DFT results

| crystal | symmetry | system | functional | remark | result |
|---|---|---|---|---|---|
| Al3Co(111) | Pm-3m, cubic | 6.5 Å thick layer | PBE | - | N(E) within ~0.2 eV of E_F 0.651 states/eV per atom |
| Sc4COCl4 | - | neutral C on the Cl site (site 1 of 2) in a sheet, periodic cell with 20 atoms | PW91 | doubtful | workfunction 4.65 eV |
| CdMn2Si(110) | P4/mmm, tetragonal | 7.7 Å thick layer | rVV10 | - | calculated band gap 0.00 eV |
| Ga3PAs2 | Imm2 | (010) surface, 11.8 Å film | PBEsol | - | VBM depth below vacuum 5.00 eV |
| sphalerite ZnTe | - | substitutional Se on the Te site, 1 of 16 replaced | LDA | doubtful: it includes the strain energy of another functional's geometry | energy of substitution -0.41 eV |
| Pb6SeTe5(10-10) | P-3m1, trigonal | 7.8 Å thick layer | HSE06@PBE | - | calculated band gap 1.08 eV |
| Al2NP | R3m | - | PBE+D3 | - | calculated ε(lowest unoccupied) − ε(highest occupied) 0.000 eV |
| NaGdO2 | I41/amd | (001) surface, 8.0 Å film | PBE | - | nearest-neighbor distance averaged over all atoms 2.294 angstrom; film thickness t from the outermost nuclear positions 5.721 angstrom; closest atom–atom distance 2.208 angstrom |
| Ti2HfN3 | P-3m1, trigonal | - | PBE | - | V/N 10.4 Å³/atom |
| bcc Mo(111) | - | 6.3 Å thick layer | SCAN | - | N(E) within ~0.2 eV of E_F 0.985 states/eV per atom |
| Sn2Si3Ge5 | C2, monoclinic | - | HSE06@PBE | - | calculated band gap 0.96 eV |
| trigonal Te(10-11) | - | 5.3 Å thick layer | r2SCAN | doubtful: it includes the strain energy of another functional's geometry | specific surface energy 0.42 J/m2 |
| Hf2CN | P-1, triclinic | - | PBEsol | - | N(E) within ~0.4 eV of E_F 0.224 states/eV per atom |
| PdCs2C2 | P-3m1, trigonal | substitutional Ga on the C site, 1 of 12 replaced | HSE06@PBE | - | total magnetization of the cell 1 μB; highest spin magnetic moment among all atomic sites 0.218 μB |
| HfNbTi2O8 | P1 | neutral Ti vacancy (site 2 of 2), 36-atom cell | r2SCAN | doubtful | N(E) within ~0.4 eV of E_F 0.181 states/eV per atom |
| YAu4In | F-43m | - | LDA | - | heat of formation -0.48 eV/atom |